Within DFT-r2SCAN, ZnPtF6 (R-3) is found to have a calculated VBM–CBM gap of 2.71 eV. tetragonal PrNi2Sb2 (P4/nmm, #129) was studied in DFT-r2SCAN (remark: 4f levels left out), where its calculated VBM–CBM gap equals 0.00 eV. Within DFT-r2SCAN, hexagonal Pd2As (P-62m, #189) is found to have a total magnetic moment per atom of 0.00 μ_B/atom. rhombohedral Ba2CuSi (R3m, #160) was studied in DFT-r2SCAN, where its calculated density equals 4.07 g/cm^3, its energy above the convex hull of competing phases equals 17 meV/atom, its energy of cohesion equals 3.47 eV per atom and its electronic DOS g(EF) equals 0.63 per eV per atom. Within VASP (PBEsol), B-doped diamond (C) grown at 1700 °C with a dopant concentration of 10^19.3 cm⁻³ is found to have a log10 hole carrier concentration (cm-3) of 18.13, an acceptor binding energy of 0.253 eV, a log₁₀(solubility/cm⁻³) of 20.32 and a chemical-potential supersaturation of -0.873 eV. Within DFT-r2SCAN, monoclinic CsTaV2O8 (P2_1/m, #11) is found to have a total magnetic moment per atom of 0.00 μ_B/atom. rhombohedral Na2Ca3S4 (R-3m, #166) was studied in DFT-r2SCAN, where its enthalpy of formation equals -2.02 eV per atom. cubic Li2PdPb (F-43m, #216) was studied in DFT-r2SCAN, where its calculated VBM–CBM gap equals 0.00 eV.